Calculated properties

| Crystal | Symmetry | Theory | Remark | Result |
|---|---|---|---|---|
| ZnInGaSe2STe | P1 | SOGGA | - | reciprocal of the direction-averaged inverse hole effective mass 0.290 m0 |
| Sr2ThCu2S5 | C2/m | r2SCAN+D4 | - | reciprocal of the direction-averaged inverse hole effective mass 0.746 m0 |
| SnAsS3 | R-3, #148 | rVV10 | - | reciprocal of the direction-averaged inverse hole effective mass 0.750 m0; shear modulus (VRH average) 7.71 GPa; isotropic Young's modulus in the Voigt–Reuss–Hill (VRH) scheme 21.05 GPa; c11 46.96 GPa; c12 32.90 GPa; c13 15.82 GPa |
| BaCa2F6 | Immm | optB88-vdW | doubtful | reciprocal of the direction-averaged inverse hole effective mass 3.304 m0 |
| indium gallium phosphide InGa5P6 | P31m, #157 | r²SCAN | - | reciprocal of the direction-averaged inverse hole effective mass 0.273 m0 |
| Na3Sr3P2Sb | P-62m, #189 | GGA-PBEsol | - | reciprocal of the direction-averaged inverse hole effective mass 0.357 m0; shear modulus (VRH average) 28.18 GPa; isotropic Young's modulus in the Voigt–Reuss–Hill (VRH) scheme 67.43 GPa; c11 69.17 GPa; c12 16.71 GPa |
| silver indium aluminum selenide AgIn4AlSe8 | P-42m, #111 | HSE06 | doubtful | reciprocal of the direction-averaged inverse hole effective mass 1.001 m0 |
| Cs2SbOF5 | I4mm, #107 | r2SCAN+D3(BJ)-ATM | doubtful | reciprocal of the direction-averaged inverse hole effective mass 3.204 m0 |
| ZnGa2STe3 | P1, #1 | GGA-PBEsol | - | reciprocal of the direction-averaged inverse hole effective mass 0.249 m0; shear modulus (VRH average) 22.32 GPa; isotropic Young's modulus in the Voigt–Reuss–Hill (VRH) scheme 55.67 GPa; maximum zone-centre vibrational frequency of the computational cell 309.2 cm^-1; Poisson's ratio (Voigt–Reuss–Hill average) 0.247; vL (polycrystal) 3.516 km/s |
| Ga2GeTe | I-42d | r²SCAN | - | reciprocal of the direction-averaged inverse hole effective mass 0.099 m0; maximum zone-centre vibrational frequency of the computational cell 291.6 cm^-1 |
| GaSBr | Pmn21, #31 | optB88-vdW | doubtful | reciprocal of the direction-averaged inverse hole effective mass 1.232 m0 |
| Na2MoO2S2 | C2/c | HSE12s | doubtful | reciprocal of the direction-averaged inverse hole effective mass 1.681 m0 |